DFT results

Within HSE06 hybrid DFT, the vanadium sulfide VS3 [P21/m, monoclinic] is found to have a calculated bandgap in the monolayer limit of 1.57 eV.
The (010) surface of Sr5Al2As6 [Pbam] (ending in Sr over Sr and As, from the bulk band edges) was studied in r²SCAN+rVV10, where its CBM depth below vacuum equals 1.37 eV.
Within r2SCAN meta-GGA, the (101) surface of La-Pd-In compound LaPd4In2 [I4/mmm, tetragonal] (terminated by 2 Pd over In) is found to have an outward displacement of the outermost Pd atoms relative to the slab centre of -0.18 Å.
Within HSE06 hybrid DFT, Se_i in chalcopyrite GaCuSe2 is found to have an ε(+/0) − Ev of 0.09 eV and a donor ionization energy (+/0) of 1.33 eV.